Computed values

- Mn2TiTe4 (space group C2/m, #12): r2SCAN meta-GGA E_f -0.63 eV/atom
- TaOsIr (space group Imm2): r2SCAN meta-GGA volume per atom 15.3 Å^3/atom
- Ba2SnTcO6 (space group P4/mmm, #123): r²SCANh computed direct band gap 1.63 eV, theoretical density 7.22 g/cm^3, E_compound − E_competing phases 7 meV per atom
- SrSc3As3 (space group P3m1, #156): r2SCAN meta-GGA (remark: the magnetic order is undecided) maximum local magnetic moment 0.10 Bohr magnetons, magnetization 0.01 T, unsigned degree of spin polarisation at E_F 5 %
- Li6Sb2O7 (space group P1, #1): r2SCAN meta-GGA net magnetization 0.00 μB/atom
- ZrAsSe(011) surface (space group Immm, #71): r²SCAN+D4 workfunction 5.10 eV
- ZrNb2MnFe4 (space group R3m), (10-10) surface: r2SCAN meta-GGA surface formation energy 2.47 J m⁻²
- Mn3Ru3GaGe (space group P-6m2, #187): r2SCAN meta-GGA theoretical density 9.07 g/cm^3, cohesive energy per atom 4.53 eV/atom, DOS at E_F 0.468 per eV per atom